| Compound | Space group | Case | Method | Remark | Isotropic ²⁹Si hyperfine coupling a [MHz] | Axial ²⁹Si hyperfine coupling b (A∥ = a + 2b) [MHz] |
|---|---|---|---|---|---|---|
| Si | - | defect pair of a substitutional In impurity and a substitutional Sn impurity, charge 0, spin 1/2, about C3v symmetry, nucleus: Si with 3 Si at 2.34 to 2.35 Å and 1 Sn at 2.52 Å, 2.52 Å from the atom with the most spin, mean of 3 alike | r2SCAN on HSE06 geometries | the isotropic part lacks core polarization | -0.81 | -3.50 |
| alpha-quartz SiO2 | P3221 | B on Si's site next to interstitial H, charge +1, spin 1/2, about C1 symmetry, nucleus: Si with 4 O at 1.59 to 1.71 Å, 1.71 Å from the atom with the most spin | HSE06 | HSE06, which gave the structure, may spread the hole too far; the isotropic part lacks core polarization | 20.2 | -0.51 |
| β-Si3N4 | P63/m | interstitial Fe, charge +1, spin 3/2, about S6 symmetry, nucleus: Si with 4 N at 1.72 to 1.75 Å, 2.8 Å from the atom with the most spin, mean of 6 alike | r2SCAN on HSE06 geometries | the isotropic part lacks core polarization | 0.00 | -0.54 |
| 3C-SiC | F-43m | O on C's site next to a vacancy of Si, 3C polytype, charge -1, spin 1/2, about Cs symmetry, nucleus: Si with 4 C at 1.83 to 1.91 Å, 1.83 Å from the atom with the most spin, mean of 2 alike | DD-PBE0 on HSE06 geometries | the isotropic part lacks core polarization | 27.0 | 0.85 |
| zinc-blende Si0.5Ge0.5 | - | defect pair of a P-for-Ge substitution and a vacant Si site, an ordered alloy, charge -1, spin 1, about C3v symmetry, nucleus: Si with 4 Ge at 2.40 to 2.43 Å, 2.43 Å from the atom with the most spin, mean of 6 alike | PBEsol on HSE06 geometries | the ground state is unsure; the isotropic part lacks core polarization | -13.5 | -2.87 |